crystal	method	remark	log10(k_des/s⁻¹) at 200 °C	log10(k_des/s⁻¹) at 300 °C	log10(k_des/s⁻¹) at 400 °C
SiF₃N(CH₃)₂ adsorption on Ni-terminated δ-Ni₂Si(100), axes ordered b < a < c	detailed balance with unit sticking on optB88-vdW//rev-vdW-DF2	the same calculation in rev-vdW-DF2 missed its lab check on binding energies	6.3	8.3	9.7